Simulation summary

- (10$\bar{1}$0) hexagonal Mg$_6$In$_2$Ga surface (space group P$\bar{6}$2m), 6.9 Å thin film: DFT-HSE06 (remark: doubtful: it includes the strain energy of another functional's geometry) surface energy 0.7 J/m2
- monoclinic BaMnAs$_2$O$_8$ (space group C2/m): DFT-PBEsol (remark: not the ground state) largest spin moment on one atom 2.462 μB
- hexagonal MgLaCu (space group P$\bar{6}$2m), neutral La antisite on the Cu site ($\mathrm{La_{Cu}}$) (9-fold site), 27-atom supercell, elemental reference states: DFT-PBEsol defect formation energy 1.1 eV
- hexagonal Fe$_3$Sn (space group P6$_3$/mmc), substitutional Pt on the Fe site ($\mathrm{Pt_{Fe}}$), 1-in-18 replacement: DFT (LDA) density of states within about 0.4 eV of the Fermi level 0.970 states/eV per atom, spin polarisation near the Fermi level -36.22 %, net spin moment of the cell 36.14 μB, largest spin moment on one atom 2.148 μB
- Sr2Zr3O8 (space group C2/m), (110) surface, 16.9 Å film: DFT-r2SCAN calculated band gap 4.3 eV
- orthorhombic Ti$_3$Si (space group Cmcm), substitutional As on the Si site ($\mathrm{As_{Si}}$), 1-in-8 replacement: WC density of states within about 0.4 eV of the Fermi level 1.080 states/eV per atom
- rhombohedral Ti$_5$Cr$_2$C$_2$N$_5$ (space group R3m): MACE-MPA-0 (machine-learned potential) shear modulus (Hill average) 149.7 GPa, Young's modulus (Hill average) 373.3 GPa, elastic constant C11 446.6 GPa, elastic constant C12 146.9 GPa, elastic constant C13 155.4 GPa, elastic constant C33 406.0 GPa
- Ti5MoMn6 (space group Immm), (001) surface, 12.5 Å film: DFT-r2SCAN (remark: doubtful) net moment 0.5 μB/atom
- Sc6Ir5 (space group Immm): DFT-PBEsol calculated band gap 0.0 eV
- Pt5P2 (space group C2/c), (001) surface, 11.0 Å film: DFT-r2SCAN mean distance to the nearest neighbour 2.282 Å, distance between the film's outermost nuclei 10.10 Å, shortest distance between two atoms 2.209 Å
- cubic platinum (space group Fm$\bar{3}$m), Bi on a lattice site ($\mathrm{Bi_{Pt}}$), 1-in-27 replacement: DFT-HSE06 (remark: doubtful) substitution energy -0.4 eV
- trigonal VTa$_4$NbC$_6$ (space group P3m1), substitutional Mn on the vanadium site ($\mathrm{Mn_{V}}$), 1-in-4 replacement: MACE-MPA-0 (machine-learned potential) substitution energy 1.8 eV
- tetragonal Al$_4$P$_2$AsSb (space group I$\bar{4}$), neutral P-site vacancy ($\mathrm{V_{P}}$) (site 1 of 2), 40-atom supercell, elemental reference states: PET-OMat-S+D3(BJ) (machine-learned potential) defect formation energy 3.0 eV
- (11$\bar{2}$0) rhombohedral Sc$_4$Au$_2$CuGa surface (space group R$\bar{3}$m), 11.7 Å thin film: HSE12s calculated band gap 0.0 eV
- Zr3Ag5 (space group P4/mmm): DFT-PBEsol bulk modulus 112 GPa
- monoclinic WMoS$_3$Te (space group Cm): DFT (LDA) calculated band gap 0.6 eV
- tetragonal TiTaCu (space group P4/nmm), neutral Ti-site vacancy ($\mathrm{V_{Ti}}$), simulation box of 24 atoms: DFT-r2SCAN mean outward shift of the defect site's first shell of neighbours -0.085 Å, largest shift of a host atom 0.171 Å
- monoclinic Ga$_4$N$_2$PAs (space group Pm), substitutional Mg on the Ga site ($\mathrm{Mg_{Ga}}$) (site 1 of 4), 1-in-16 replacement: vdW-DF3-opt2 density of states within about 0.4 eV of the Fermi level 0.131 states/eV per atom
- (100) tetragonal CaAl$_2$Se$_4$ surface (space group I422), 11.2 Å thin film: HISS calculated smallest direct gap 4.085 eV
- rhombohedral Bi$_2$Se$_2$Te (space group R3m), two-dimensional crystal, 2L: rVV10 (remark: doubtful) ionization energy 5.2 eV
- rhombohedral Ga$_3$Al$_2$N$_2$As$_3$ (space group R3m): DFT-r2SCAN energy of formation -0.3 eV/atom
- (100) tetragonal MgHg$_2$Zn$_2$Se$_5$ surface (space group I$\bar{4}$m2), 6.2 Å thin film: DFT-PBEsol calculated band gap 1.2 eV
- orthorhombic MnFe$_3$PtPd (space group Pmm2): DFT-r2SCAN net moment 2.3 μB/atom
- TlF3 (space group Pnma), (010) surface, 3.5 Å film: DFT-HSE06 electron affinity 6.6 eV
- hexagonal CaMgCu (space group P$\bar{6}$2m): DFT-PBEsol bulk modulus 44 GPa
- SrIn2I4 (space group C2/m), (110) surface, 13.3 Å film: DFT-r2SCAN ionization energy 5.4 eV
- (110) orthorhombic CoPt$_3$Cu$_2$ surface (space group Pmm2), 6.5 Å thin film: DFT-PBEsol surface energy 1.9 J/m2
- YSc2In3N6 (space group Pmm2), neutral Sc-on-In antisite (site 3 of 3), 24-atom cell: N12 calculated widest gap near the Fermi level 1.153 eV, calculated gap between filled and empty levels 1.153 eV
- (11$\bar{2}$0) trigonal Fe$_5$Co surface (space group P$\bar{3}$m1), 7.9 Å thin film: DFT-HSE06 calculated band gap 0.0 eV
- Cs2Al2P2O9 (space group P-1), neutral Al vacancy, 45-atom cell, from the pure elements: DFT-PBEsol defect formation energy 12.7 eV
- Au3In3S3TeSe2 (space group Cm): DFT-PBEsol density of states within about 0.4 eV of the Fermi level 0.270 states/eV per atom, highest zone-centre vibration of the computed cell 226.5 cm⁻¹, energy of mixing from AuInSTe and AuInSSe in the R3m structure 2.737 meV/atom
- triclinic Cs$_2$RbKCd$_4$Sb$_2$As$_2$ (space group P1): MACE-MPA-0 (machine-learned potential) energy of mixing from CsRbCd2SbAs and CsKCd2SbAs in the P1 structure -0.696 meV/atom